DFT results

Compound  System  Method  Remark  Shortest bond length Ti-N [Å]  Longest bond length Ti-N [Å]  Bond length Ti-Sn (to the adsorbate) [Å]
pristine TiN (100) facet  surface Ti atom (bonded to 5 N, and to Sn of the adsorbate; 0.1 Å below the adsorbate-free surface's top heavy atom) beside reacted Sn(NMe2)4 (split into C6H18N3Sn (on Ti) and C2H6N (on Ti)), coverage 0.86 per nm²  r2SCAN+rVV10  other products may be lower  2.05  2.17  2.82